First-principles data

Calculations on InTi4N3 in P63/mmc with DFT-r2SCAN yield a formation energy from the elements of -1.59 eV/atom.
Calculations on La6Au2C (lanthanum gold carbide) in P2_1/c with DFT-r2SCAN yield a formation energy from the elements of -0.49 eV/atom.